Simulation summary

hexagonal lanthanum(III) oxide [P-3m1], point defect Si(i), atoms exchanged with reservoirs of the pure elements by HSE (remark: a lower state may be missing; not checked against measurements) → midgap formation energy -0.11 eV, preferred defect charge q with the electron chemical potential at mid-gap 4 e, formation energy in the +4 charge state with the Fermi level at the valence band maximum -10.66 eV, formation energy in the +2 charge state with the Fermi level at the valence band maximum -3.71 eV, formation energy in the 0 charge state with the Fermi level at the valence band maximum 4.64 eV
zinc(II) selenide (ZnSe), point defect C(i), atoms exchanged with reservoirs of the pure elements by rev-vdW-DF2 with HSE06 band edges (remark: a lower state may be missing; not checked against measurements) → midgap formation energy 5.52 eV, preferred defect charge q with the electron chemical potential at mid-gap 0.00 e
ZrO2 [P42/nmc], interstitial B, with the pure elements as reservoirs by HSE (remark: a lower state may be missing; not checked against measurements) → midgap formation energy -1.82 eV, preferred defect charge q with the electron chemical potential at mid-gap 3 e, formation energy in the +3 charge state with the Fermi level at the valence band maximum -10.42 eV, formation energy in the -1 charge state with the Fermi level at the valence band maximum 9.30 eV
β-Si3N4 [P63/m], interstitial Mg, with the pure elements as reservoirs by r2SCAN with HSE06 band edges (remark: a lower state may be missing; not checked against measurements) → midgap formation energy 2.10 eV, preferred defect charge q with the electron chemical potential at mid-gap 2 e
rutile TiO2 [P42/mnm], interstitial Ru, with the pure elements as reservoirs by HSE (remark: a lower state may be missing; a hybrid suits this metal reservoir poorly; not checked against measurements) → midgap formation energy -0.48 eV, preferred defect charge q with the electron chemical potential at mid-gap 4 e, formation energy in the +5 charge state with the Fermi level at the valence band maximum -8.62 eV, formation energy in the +4 charge state with the Fermi level at the valence band maximum -7.30 eV, formation energy in the +3 charge state with the Fermi level at the valence band maximum -5.44 eV, formation energy in the +2 charge state with the Fermi level at the valence band maximum -3.43 eV
ferroelectric lithium tantalate, point defect Ge(Li), atoms exchanged with reservoirs of the pure elements by HSE (remark: not checked against measurements) → midgap formation energy 0.94 eV, preferred defect charge q with the electron chemical potential at mid-gap 3 e, formation energy in the +3 charge state with the Fermi level at the valence band maximum -7.29 eV, formation energy in the +1 charge state with the Fermi level at the valence band maximum 0.75 eV
cuprite (dicopper oxide), point defect Zn(Cu), atoms exchanged with reservoirs of the pure elements by r2SCAN with HSE06 band edges (remark: not checked against measurements) → midgap formation energy -0.03 eV, preferred defect charge q with the electron chemical potential at mid-gap 1 e
2H-WS2 [P63/mmc], P on W's site, with the pure elements as reservoirs by HSE (remark: a hybrid suits this metal reservoir poorly; not checked against measurements) → midgap formation energy 5.10 eV, preferred defect charge q with the electron chemical potential at mid-gap -1 e, formation energy in the 0 charge state with the Fermi level at the valence band maximum 5.58 eV, formation energy in the -1 charge state with the Fermi level at the valence band maximum 5.89 eV
tantalum(V) nitride (Ta3N5) [Cmcm], point defect W(Ta), Wyckoff position 8f, coordinated by 6 N at 2.09 Å on average, all Δμ = 0 by HSE (remark: a hybrid suits this metal reservoir poorly; not checked against measurements) → midgap formation energy 1.93 eV, preferred defect charge q with the electron chemical potential at mid-gap 1 e, formation energy in the +1 charge state with the Fermi level at the valence band maximum 0.80 eV, formation energy in the 0 charge state with the Fermi level at the valence band maximum 2.99 eV
MgO [Fm-3m], In on Mg's site, with the pure elements as reservoirs by r2SCAN with HSE06 band edges (remark: not checked against measurements) → midgap formation energy 3.59 eV, preferred defect charge q with the electron chemical potential at mid-gap 1 e
ordered InAs0.25P0.75 [P-43m], point defect O(i), ordered alloy, elemental reference states for all atomic chemical potentials by HSE (remark: a lower state may be missing; not checked against measurements) → midgap formation energy -1.15 eV, preferred defect charge q with the electron chemical potential at mid-gap 0.00 e, formation energy in the 0 charge state with the Fermi level at the valence band maximum -1.15 eV
rhombohedral LaAlO3 [R-3c], Ru on Al's site, with the pure elements as reservoirs by rev-vdW-DF2 with HSE06 band edges (remark: not checked against measurements) → midgap formation energy 6.84 eV, preferred defect charge q with the electron chemical potential at mid-gap 0.00 e